DFT results

HSE03 predicts that the (100) surface of AgZn2BO4 (I-42m) (9.5 Å film) has a calculated minimum direct band gap of 1.875 eV. r2SCAN+rVV10+SOC predicts that V_Nb^0 (site 1 of 2) in Ta4Nb2TiC7 (No. 8) (calculated in a cell of 42 atoms) has a density of states within about 0.4 eV of the Fermi energy of 0.274 states/eV per atom. HISS predicts that Ti_Sc in a sheet of ScSe2 (1-in-12 replacement) has an ionisation energy of 6.40 eV. MACE-MPA-0 (machine-learned potential) predicts that Ca3Cu6As3Sb2P (No. 157) has a cell volume per atom of 20.8 Å³ per atom. M08-HX gives Ag_i^0 in LiCa2AgCl6 (No. 146) (calculated in a cell of 30 atoms) (remark: doubtful) a M_tot per cell of 0.500 μ_B and a maximum local spin moment of 0.156 μ_B. rev-vdW-DF2 gives Zr_Pb in rock-salt lead monoselenide (1-in-16 replacement) (remark: doubtful: it includes the strain energy of another functional's geometry) an energy of substitution of -0.72 eV. LDA predicts that a free-standing 2D crystal of lead carbodiimide (No. 62) (1 layer thick) has a cleavage energy Ecl of 0.50 J/m2. PBEsol predicts that a vanadium-for-Cd substitution in rock-salt cadmium monosulfide (No. 225) (3.7% V-doped) (remark: doubtful: the moment doesn't fit the electron count, so bands are partly filled on this k-mesh) has a M_tot per cell of 2.25 μ_B and a maximum local spin moment of 2.022 μ_B. PBEsol predicts that the (100) surface of SrCaGe (P4/nmm) (22.0 Å film) has a calculated electronic band gap of 0.23 eV. PBEsol predicts that Ti2ZnAl3 (Cmmm) has a bulk modulus of 115 GPa. HSE06 gives Hg substituting for Li in LiAlPb2O6 (R3) (1 in 4) (remark: doubtful: it includes the strain energy of another functional's geometry) an energy of substitution of 4.24 eV. PBEsol gives Ir2BiO6 (P-31m) (remark: not the ground state) a density of states within about 0.4 eV of the Fermi energy of 0.627 states/eV per atom, a spin polarization P close to the Fermi level of -16.52 % and a maximum local spin moment of 0.477 μ_B. vdW-DF2 gives the (100) face of In4GaP4As (No. 119) (4.1 Å slab) an EA of 4.25 eV. HSE06 gives the (001) face of K4InBr5 (No. 87) (6.5 Å slab) an ionisation energy of 5.68 eV. r²SCAN predicts that CaAgAuSiS4 (No. 5) has a cell volume per atom of 22.4 Å³ per atom. r²SCAN predicts that NiPd5Sn8 (No. 1) has a density of states within about 0.4 eV of the Fermi energy of 0.381 states/eV per atom and a mixing energy relative to Ni3Sn4 and Pd3Sn4 in the C2/m structure of 5.086 meV/atom. PBEsol predicts that W4MoN5 (No. 187) has a density of states within about 0.4 eV of the Fermi energy of 0.531 states/eV per atom. PBEsol gives Hg_B in BaB2VO6 (No. 148) (1-in-8 replacement) an energy of substitution of 6.39 eV. PBEsol gives the (110) face of ScAg8 (No. 139) (6.1 Å slab) a surface energy per unit area of 1.04 J/m2. LDA predicts that Cd4SeS2Te (No. 8) has a mixing energy relative to Cd4Se3Te and Cd4S3Te in the Cm structure of 1.315 meV/atom. PBEsol predicts that Ti2Ni2Al (No. 127) has a density of states within about 0.2 eV of the Fermi energy of 0.650 states/eV per atom. PBEsol gives the (010) face of samarium oxide fluoride (No. 62) (7.4 Å slab) a net magnetization of 1.67 μB per atom. PBEsol predicts that Li6AsSb (No. 187) has a c13 of 2.45 GPa, a c33 of 84.87 GPa, a c44 of 18.19 GPa, a polycrystalline Poisson's ratio ν (Hill average) of 0.180, a speed of sound (longitudinal, polycrystalline) of 4.946 km s⁻¹ and a S-wave velocity of the polycrystalline material of 3.090 km s⁻¹. PBEsol predicts that the (110) face of TlPS3 (No. 71) (15.4 Å slab) has a surface energy per unit area of 0.07 J/m2. r²SCAN predicts that V_Hg^0 (site 3 of 4) in Mg2Hg4Se3Te3 (No. 1) (vs. pure elements, 36 atoms/cell) (remark: doubtful) has a formation energy E_f of 1.83 eV. PBEsol gives the (100) face of Mg4Sn3 (No. 71) (8.1 Å slab) a WF of 3.71 eV. OFR2 predicts that Si_Pt in L12 TiPt3 (1-in-24 replacement) (remark: doubtful: it includes the strain energy of another functional's geometry) has an energy of substitution of 1.67 eV. HSE06 predicts that V_Al^0 in Mg2NiAl3 (No. 194) (vs. pure elements, 36 atoms/cell) (remark: doubtful: it includes the strain energy of another functional's geometry) has a formation energy E_f of 0.95 eV. MVS predicts that the (100) face of orthorhombic lithium indium disulfide (3.4 Å slab) has an EA of 3.06 eV. vdW-DF3-opt2 gives the (11-20) face of Y3C2 (No. 166) (7.2 Å slab) a density of states within about 0.2 eV of the Fermi energy of 0.394 states/eV per atom. OFR2 predicts that the (100) face of SrIrCoSi2 (No. 119) (8.0 Å slab) has a calculated electronic band gap of 0.00 eV. HSE06 gives O_i^0 in Mg2WRh3 (No. 123) (vs. pure elements, 24 atoms/cell) (remark: doubtful: it includes the strain energy of another functional's geometry) a formation energy E_f of -1.98 eV.